Simulation summary

rev-vdW-DF2 run on dissociation of adsorbed HCOOH into adsorbed CHOH and O on Ru(0001) with 1.9 preadsorbed Cp ligands per nm², in-plane cell area 1.59 nm² (remark: this method missed its lab check on clean surfaces' barriers; any barrier to entering the layer is left out) finished: energy of the transition state relative to the gas-phase reactant = -0.05 eV
optB88-vdW//rev-vdW-DF2 run on decomposition of surface-bound N2H4 to surface-bound NH2NH and H on Mo(110) with 2.7 coadsorbed N(CH3)2 per nm², in-plane cell area 1.12 nm² (remark: the same calculation in rev-vdW-DF2 missed its lab check on clean surfaces' barriers; any barrier to entering the layer is left out) finished: energy of the transition state relative to the gas-phase reactant = -0.89 eV
rev-vdW-DF2 run on step HCOOH* → HCO* + OH* on the (211) surface of rhodium precovered with 1.7 (EtCp) per nm², in-plane cell area 1.78 nm² (remark: this method missed its lab check on clean surfaces' barriers; any barrier to entering the layer is left out) finished: energy of the transition state relative to the gas-phase reactant = -0.41 eV
r²SCAN+rVV10//rev-vdW-DF2 run on CH3CH2I* → CH3CHI* + H* on Ir(111) precovered with 11.6 F/nm², in-plane cell area 1.03 nm² (remark: the same calculation in rev-vdW-DF2 missed its lab check on clean surfaces' barriers; any barrier to entering the layer is left out) finished: energy of the transition state relative to the gas-phase reactant = -2.01 eV
optB88-vdW//rev-vdW-DF2 run on reaction Ni(tmeda)Cl2* → Ni(tmeda)Cl* + Cl* on Ni/Si-terminated NiSi(111) precovered with 2.6 H per nm², 1.54 nm² cell, tmeda: tetramethylethylenediamine (remark: the same calculation in rev-vdW-DF2 missed its lab check on clean surfaces' barriers; any barrier to entering the layer is left out) finished: energy of the transition state relative to the gas-phase reactant = -1.82 eV
RPBE//rev-vdW-DF2 run on reaction SiH3CH3* → CH3* + SiH3* on Si-terminated PtSi(011) (axes b < a < c) precovered with 17.7 Pt per nm², in-plane cell area 1.58 nm² (remark: only an estimate, as no saddle converged) finished: energy of the transition state relative to the gas-phase reactant = 1.15 eV
optB88-vdW//rev-vdW-DF2 run on TaI5* ⟶ TaI4* + I* on a 6.5 nm⁻² I-precovered, Si-terminated TaSi2(10-12) surface, in-plane cell area 1.53 nm² (remark: the same calculation in rev-vdW-DF2 missed its lab check on clean surfaces' barriers; the surface itself rearranges; the search may have missed a lower arrangement of the layer; the barrier may be too low, as DFT didn't follow the whole path) finished: energy of the transition state relative to the gas-phase reactant = 0.27 eV
RPBE//rev-vdW-DF2 run on reaction C2H6* → 2 CH3* on Mo/Si-terminated tetragonal MoSi2(110) finished: energy of the transition state relative to the gas-phase reactant = 3.01 eV
RPBE//rev-vdW-DF2 run on the reaction Si2Cl6* → 2 SiCl3* on Si-terminated NbSi2(10-12) precovered with 16.9 Nb per nm², 1.53 nm² cell (remark: the surface itself rearranges; the layer rearranges into a lower form than its reference; the layer is metastable; only an estimate, as no saddle converged; a reactant or product has no intact minimum) finished: energy of the transition state relative to the gas-phase reactant = -0.66 eV